Computed values

crystal; case; method; remark; Ru 3d5/2 core-level binding energy relative to EF (calibrated against one experimental peak) [eV]; Ru 3d5/2 CLS relative to the substrate component [eV]; initial-state component of the Ru 3d5/2 binding energy shift with respect to the substrate line [eV]; ΔBE_final(Ru 3d5/2) vs. substrate peak [eV]
clean Ru(0001); "surface Ru atom (bonded to 9 Ru, and to S of the adsorbate; 0.1 Å above the adsorbate-free surface's top heavy atom; one of 2 alike) beside intact adsorbed EtSH, adsorption density 0.99 nm⁻²"; r²SCAN ΔSCF on r²SCAN+rVV10 geometries; "its lab check passed, but had no case like this; at best metastable, as a reacted form is lower"; 279.76; -0.24; -0.23; -0.01